First-principles data

1. thermal ALD of Mo on Mo(110) from MoH2Cp2, then O2, then CH3OH, doses: 10 Pa for 2 s then 100 Pa for 10 s then 100 Pa for 10 s, with 5 s purges: a mean-field microkinetic model on optB88-vdW//rev-vdW-DF2 (worse than guessing on published processes) (remark: this model missed its lab check; the model has no sink for the precursor's carbon, so any that stays limits growth; saturation is unsure, as dense layers rebuild the surface; no growth of Mo, with solid MoO2 favoured; that may be false, as this functional puts deposition too far uphill) net Mo gain per ALD cycle at a substrate temperature of 100 °C 0.00 atoms/nm²